LMP (LiMnPO<sub>4</sub>) [I-4, #82], (100)-oriented surface, 4.8 Å slab
functional: PET-OMat-S (machine-learned potential)
E<sub>surf</sub>: 0.39 J/m2

RuNi<sub>2</sub>Si<sub>6</sub>(100) [I4/mmm, #139], 5.8 Å slab
functional: r²SCAN
remark: doubtful: it includes the strain energy of another functional's geometry
E<sub>surf</sub>: 1.49 J/m2